DFT results

Ra4ZrRu3O12 (R-3m) was studied in DFT-r2SCAN, where its energy of formation equals -2.38 eV per atom.
Within r²SCAN+rVV10, Li4Ba2TlBi3 (P-4m2) is found to have an energy of formation of -0.76 eV per atom.
Within DFT-r2SCAN, NaEuVO4 (Cmcm) is found to have an energy of formation of -2.81 eV per atom.
Y2PdAu (P21/m) was studied in DFT-r2SCAN, where its energy of formation equals -0.94 eV per atom.
Within DFT-r2SCAN, V4AlC2P (P-6m2) is found to have an energy of formation of -0.69 eV per atom.
GdHoO2Se (P3m1) was studied in DFT-r2SCAN, where its energy of formation equals -3.40 eV per atom.
Within DFT-r2SCAN, Zr5Pd (P4/mmm) is found to have an energy of formation of -0.21 eV per atom.
Within DFT-r2SCAN, YPtF7 (P21/c) is found to have an energy of formation of -2.85 eV per atom.
BaPd4Ge4 (I4/m) was studied in DFT-r2SCAN, where its energy of formation equals -0.50 eV per atom.
Within DFT-r2SCAN, Ag2Au2Zn7 (Imm2) is found to have an energy of formation of -0.11 eV per atom.
Within DFT-r2SCAN, Ba2Mg4ZnGa3 (P-4m2) is found to have an energy of formation of -0.26 eV per atom.
PaNF (R-3m) was studied in DFT-r2SCAN, where its energy of formation equals -2.85 eV per atom.
Within DFT-r2SCAN, LaRhSi (P21/c) is found to have an energy of formation of -1.03 eV per atom.
Within DFT-r2SCAN, ScZr2Ru2 (Cmcm) is found to have an energy of formation of -0.57 eV per atom.
Within DFT-r2SCAN, Ni5AlP (P4/mmm) is found to have an energy of formation of -0.54 eV per atom.
HfTiBiAs (P-6m2) was studied in DFT-r2SCAN, where its energy of formation equals -0.70 eV per atom.
BiNiF6 (P312) was studied in r²SCAN+U, where its energy of formation equals -2.21 eV per atom.
TiRh4Ir (Cmmm) was studied in DFT-r2SCAN, where its energy of formation equals -0.47 eV per atom.
LaZn2GeN (Cmcm) was studied in DFT-r2SCAN, where its energy of formation equals -0.64 eV per atom.
K2LaSmSe4 (P2/m) was studied in r²SCAN+rVV10, where its energy of formation equals -2.07 eV per atom.
Within DFT-r2SCAN, Sc5PS5 (C2/m) is found to have an energy of formation of -2.13 eV per atom.
LaRuGa4 (Cmcm) was studied in DFT-r2SCAN, where its energy of formation equals -0.53 eV per atom.
Within DFT-r2SCAN, Yb2Cd(BO3)2 (C2/m) is found to have an energy of formation of -2.62 eV per atom.
Pt2CuAu8 (C2/m) was studied in DFT-r2SCAN, where its energy of formation equals 0.01 eV per atom.